Computed values

Calculations on the (011) face of orthorhombic Ba₃B₂N₄ (P2₁2₁2₁) (Ba-terminated, with N beneath) with r2SCAN meta-GGA yield a specific surface energy of 0.74 J m⁻².

Calculations on a missing aluminum atom (v_{Al}) in defect chalcopyrite ZnAl₂Se₄ (Wyckoff position 2b at (0, 0, 0.5)) with r²SCAN with HSE06 band edges yield a zero-phonon energy for electron capture at a centre of charge -2 of 0.99 eV, a Franck–Condon shift for electron capture at charge -2 of 0.35 eV, an average phonon energy ⟨ħω⟩ for electron trapping at a defect of charge -2 of 31 meV, a lower bound to the Huang-Rhys S factor for electron capture at a centre in charge state -2 of 11.2, a classical nonradiative multiphonon (NMP) barrier for electron capture in charge state -2 of 0.29 eV and a PL band maximum ħω_max for radiative capture of a CBM electron in charge state -2 of 0.64 eV.

With r2SCAN meta-GGA, we obtain for a dilute As solute in CaRuO3 (Pnma) (remark: it replaces Ru; with a chemical potential of -1.4 eV for the replaced atom) a ΔH_sol (elemental solute reference) of -1.54 eV.

Calculations on the (100) face of tetragonal Fe₃Co (I4/mmm) (Fe₃Co-terminated, with Fe₃Co beneath) with r2SCAN meta-GGA yield an out-of-plane displacement of outer cobalt atoms (positive away from the slab centre) of -0.10 angstrom.